Calculated properties

With optB88-vdW//rev-vdW-DF2, we obtain for SiH decomposition (SiH* → H* + Si*) over O-modified Ru(0001) with 11.8 O adatoms per nm² (1.02 nm² cell) (remark: the same calculation in rev-vdW-DF2 missed its lab check on clean surfaces' barriers; the barrier may be too high, as the path starts above the reactants' lowest state) an E_a from the adsorbed reactant of 0.64 eV, a transition-state energy relative to the separately adsorbed products of 0.21 eV and a difference in gas-referenced transition-state energy between the covered and clean surfaces (covered − clean) of 1.49 eV.

Calculations on MoOBr(a) → MoBr(a) + O(a) on the Mo(110) facet with optB88-vdW//rev-vdW-DF2 (remark: the same calculation in rev-vdW-DF2 missed its lab check; further bonds break past the saddle) yield an E_a from the adsorbed reactant of 0.37 eV.